Simulation summary

| Compound | Case | Method | Remark | Result |
|---|---|---|---|---|
| HfO2/SiO2 stack on Si(110) | Si dangling bond (backed by three Si, a centre of the Pb family) with added F near the interface, 0.9 Å deep in Si, interface 1, top SiO2/Si(110) interface | HSE06 | one site in one model; the site was built around H, so may be tight; a lower structure may be missing; not checked against measurements | ΔE_rxn for passivation (ref. molecular F2, EF at Si midgap, neg. = exothermic) -4.14 eV; passivation reaction energy ΔEr (products minus reactants, HF source, 1/2 H2 by-product, EF at mid-gap of Si) -1.23 eV |
| Si dangling bond (backed by three N) after F addition, near the Si3N4/GaN(1-100) interface | 5.0 Å into the a-Si3N4 from interface 2 | r2SCAN | one site in one model; the site was built around H, so may be tight; a lower structure may be missing; not checked against measurements | E_pass (vs. F2 molecules, EF at GaN midgap, exothermic if negative) -3.79 eV; passivation energy using HF, liberating 1/2 H2, negative when exothermic, with EF at gap centre of GaN -0.97 eV |